Computed values

1. clean TiN(100), reaction [C6H6N]* + SiH3(NSi2H6) → NSi2H6* + [C6H6N]SiH3 at a full inhibitor layer of aniline (bound by aniline → C6H6N* + ½ H2; 4.5 per nm²), 1.78 nm² supercell: optB88-vdW//r²SCAN+rVV10 (remark: not checked against measurements; other bonds change too) ΔE_rxn (separated reactants → adsorbed products) 2.08 eV, overall energy change of reaction from isolated reactants to isolated products 0.93 eV
2. bare copper(110), reaction HfCl4 → HfCl3* + Cl* at a full inhibitor layer of aniline (bound by aniline → C6H6N* + ½ H2; 3.7 per nm²), 1.08 nm² supercell: optB88-vdW//r²SCAN+rVV10 (remark: not checked against measurements; the inhibitors move aside, over an unknown barrier) ΔE_rxn (separated reactants → adsorbed products) -0.52 eV
3. bare Co(0001), reaction [C4H10O3P]* + Ru(tmm)(CO)3 → [C4H10O3P]Ru(tmm)(CO)2* + CO (Ru(tmm)(CO)3 = tricarbonyl(trimethylenemethane)ruthenium) at a full inhibitor layer of butylphosphonic acid (bound by BuPO3H2 → PC4H10O3* + ½ H2; 5.4 per nm²), less one molecule per cell,, 1.47 nm² cell, gas at 10 Pa: transition-state theory on r²SCAN+rVV10 (remark: not checked against measurements; an unconfirmed saddle; the top may be a constrained point on the way into the layer; with estimated vibrations) log10 of the forward prefactor in s⁻¹ at 250 °C, with the adsorbed state as the initial state 12.2, log10 k_fwd (k_fwd in s⁻¹, adsorbed reactant) at 250 °C -17.8
4. H–Si(110) (every top-layer Si singly H-terminated), reaction Si-H* + Si3H8 → Si-SiH2(SiH3)* + SiH4, lateral cell area 1.25 nm², under 10 Pa of gas: transition-state theory on HSE06-D3(BJ)//r²SCAN+rVV10 (remark: r2SCAN+rVV10 missed its lab check on sticking probabilities; with estimated vibrations) log10(r_net / s⁻¹) per site at 150 °C, competing reactions neglected -23.3, log10(r_net / s⁻¹) per site at 250 °C, competing reactions neglected -19.0, log10(r_net / s⁻¹) per site at 350 °C, competing reactions neglected -16.0, log10(r_net / s⁻¹) per site at 450 °C, competing reactions neglected -13.8
5. OH-terminated a-WO₃ (4.1 OH/nm²) as a model for tungsten native oxide, reaction [C4H9O3P]H* + HfCl4 → [C4H9O3P]HfCl3* + HCl at a full inhibitor layer of butylphosphonic acid (bound by BuPO3H2 + OH* → PC4H10O3* + H2O; 1.4 per nm²), 1.46 nm² supercell: optB88-vdW//r²SCAN+rVV10 (remark: not checked against measurements; one patch of a glass that a learned potential made) overall energy change of reaction from isolated reactants to isolated products -0.84 eV
6. amorphous HfO₂ with 6.7 OH per nm², functionalized through O-H* + Ru(dmpd)2 → O-Ru(dmpd)* + Hdmpd, dmpd = dimethylpentadienyl, reaction Ru(dmpd)* + H2 → RuH* + Hdmpd, 1.19 nm² supercell: optB88-vdW//r²SCAN+rVV10 (remark: not checked against measurements; one patch of a glass that a learned potential made; the precursor's own reaction is doubtful; the reference surface relaxed to a lower form) apparent activation energy relative to the separated reactants 0.03 eV, ΔE_rxn (separated reactants → adsorbed products) -0.08 eV
7. amorphous SiO2 with 4.1 OH per nm², tetrakis(dimethylamido)hafnium adsorbed on a full inhibitor layer of octylphosphonic acid (bound by OctPO3H2 + OH* → PC8H18O3* + H2O; 4.1 per nm²), 1.45 nm² cell: r²SCAN+rVV10 (remark: one patch of a glass that a learned potential made; the slab has a lower form) minimum interatomic distance between Hf of the adsorbed molecule and H of the inhibitor layer 3.14 Å, Hf height of the precursor above the pristine layer's top heavy atom 0.6 Å, q_Bader of the adsorbed molecule 0.02 e
8. bare tungsten(110), reaction MoO2(acac)2 → MoO(acac)2* + O* (MoO2(acac)2 = bis(acetylacetonato)dioxomolybdenum) at a full inhibitor layer of acetylacetone (enol) (bound by Hacac → C5H7O2* + ½ H2; 2.7 per nm²), 1.48 nm² supercell: r²SCAN+rVV10 (remark: not checked against measurements; other bonds change too; the inhibitors move aside, over an unknown barrier) ΔE_rxn (separated reactants → adsorbed products) -1.76 eV
9. non-crystalline Si₃N₄ with 4.3 surface NH₂ and 4.3 surface NH per square nanometer, reaction Ru(tmm)(CO)3 → Ru(tmm)(CO)2* + CO (Ru(tmm)(CO)3 = tricarbonyl(trimethylenemethane)ruthenium) at a full inhibitor layer of pinacolborane (bound by HBpin + H* → BC6H12O2* + H2; 1.7 per nm²), less one molecule per cell,, lateral cell area 1.16 nm², under 10 Pa of gas: transition-state theory on ωB97M-V//r²SCAN+rVV10 (remark: not checked against measurements; its edge-sharing tetrahedra may be unusually reactive; one patch of a glass that a learned potential made; the slab has a lower form; with estimated vibrations) Arrhenius activation energy for desorption of the gaseous product at 250 °C 0.25 eV, log10(k_des/s⁻¹) of the gaseous product at 250 °C 11.8
10. OH-terminated a-MoO₃ (4.1 OH/nm²) as a model for molybdenum native oxide, reaction O-H* + Ru(EtCp)(dmpd) → O-Ru(dmpd)* + EtCpH (Ru(EtCp)(dmpd) = (2,4-dimethylpentadienyl)(ethylcyclopentadienyl)ruthenium), 1.46 nm² supercell: rev-vdW-DF2//r²SCAN+rVV10 (remark: r2SCAN+rVV10 missed its lab check on barriers; a spin crossing wasn't calculated; an approximate top, which may be no true saddle; its electronic state is in doubt; one patch of a glass that a learned potential made; the path was followed in a higher electronic state) apparent activation energy relative to the separated reactants -0.06 eV
11. hydroxylated ZrO₂(-111) in the monoclinic phase, with 4.5 bridging OH/nm², reaction Ru(tmm)(CO)3 → Ru(tmm)(CO)2* + CO (Ru(tmm)(CO)3 = tricarbonyl(trimethylenemethane)ruthenium) at a full inhibitor layer of ethanol (bound by EtOH + OH* → C2H5O* + H2O; 4.5 per nm²), less one molecule per cell,, 1.33 nm² supercell: rev-vdW-DF2//r²SCAN+rVV10 (remark: not checked against measurements; a spectator ligand has slipped on or left its metal) overall energy change of reaction from isolated reactants to isolated products 1.80 eV
12. bare cubic TaN(100), distorted, reaction SiMe2(NMe2)2 → C6H17N2Si* + H* (by C-H scission, with the H going to the surface's N; SiMe2(NMe2)2 = bis(dimethylamino)dimethylsilane), lateral cell area 1.54 nm², under 10 Pa of gas: transition-state theory on r²SCAN+rVV10 (remark: this method missed its lab check on sticking probabilities; a structure isn't fully relaxed; the ideal slab's distortion is peculiar to this cell; with estimated vibrations) log10 of the forward prefactor in s⁻¹ at 250 °C, with the adsorbed state as the initial state 13.3, log10 k_fwd (k_fwd in s⁻¹, adsorbed reactant) at 250 °C 5.7